With DD-PBE0 on HSE06 geometries, we obtain for Nb_Ga in wurtzite gallium mononitride in P63mc (q = +1, S = 1/2, approximately C1 symmetry) a total spin-up minus spin-down population of the Ga atoms of 0.09 electrons, a total spin-up minus spin-down population of the N atoms of 0.17 electrons and a total spin-up minus spin-down population of the Nb atoms of 0.74 electrons.
With r2SCAN on HSE06 geometries, we obtain for Ga on Hf's site next to W on Hf's site in HfZrO4 in Pc (polar orthorhombic phase, Hf and Zr in alternate (001) planes, charge -2, spin 3/2, about C1 symmetry) a total spin-up minus spin-down population of the Ga atoms of 0.01 electrons, a total spin-up minus spin-down population of the Hf atoms of 0.03 electrons, a total spin-up minus spin-down population of the O atoms of 0.64 electrons, a total spin-up minus spin-down population of the W atoms of 2.14 electrons and a total spin-up minus spin-down population of the Zr atoms of 0.18 electrons.
Calculations on a vacancy of Ga next to interstitial H in zinc-blende GaP in F-43m (charge -1, spin 1/2, about Cs symmetry) with r2SCAN on HSE06 geometries yield a total spin-up minus spin-down population of the Ga atoms of 0.07 electrons, a total spin-up minus spin-down population of the H atoms of 0.02 electrons and a total spin-up minus spin-down population of the P atoms of 0.91 electrons.
Calculations on Li_Ga in beta-gallium sesquioxide (defect charge +1, S = 3/2, Ga position (4 × O, d_avg = 1.84 Å), ~Cs point symmetry) with DD-PBE0 on HSE06 geometries (remark: the ground state is unsure) yield a total spin-up minus spin-down population of the Ga atoms of -0.06 electrons, a total spin-up minus spin-down population of the Li atoms of -0.01 electrons and a total spin-up minus spin-down population of the O atoms of 3.06 electrons.
With r2SCAN on HSE06 geometries, we obtain for the O_i-Ga_In complex in cubic diindium trioxide (+1 charge state, spin-1/2, at the In site with 6 O neighbors at an average distance of 2.19 Å, near-C1 symmetry) a total spin-up minus spin-down population of the Ga atoms of -0.01 electrons, a total spin-up minus spin-down population of the In atoms of 0.00 electrons and a total spin-up minus spin-down population of the O atoms of 1.01 electrons.